## monoclinic zirconium dioxide, $\mathrm{C_{O}}$–$\mathrm{Y_{Zr}}$, charge +2, spin 1/2, on the O site with 3 Zr at a mean 2.09 Å, about C1 symmetry, nucleus: Zr with 6 O at 2.07 to 2.24 Å and 1 C at 2.31 Å, 2.31 Å from the atom with the most spin
PBEsol on HSE06 geometries results
quadrupole coupling eQVzz/h of ⁹¹Zr: 35.6 MHz
net spin on the atom (in its Voronoi cell): 0.119 electrons

## ordered Hf$_{0.5}$Zr$_{0.5}$O$_2$ (Pc), $\mathrm{N_{O}}$–$\mathrm{W_{Hf}}$, polar orthorhombic phase, Hf and Zr in alternate (001) planes, charge 0, spin 1/2, on the O site with 2 Hf and 1 Zr at a mean 2.11 Å, about C1 symmetry, nucleus: Zr with 7 O at 2.04 to 2.28 Å, 3.4 Å from the atom with the most spin
HSE06 results
remark: not checked against measurements
quadrupole coupling eQVzz/h of ⁹¹Zr: -21.8 MHz
field-gradient asymmetry η: 0.80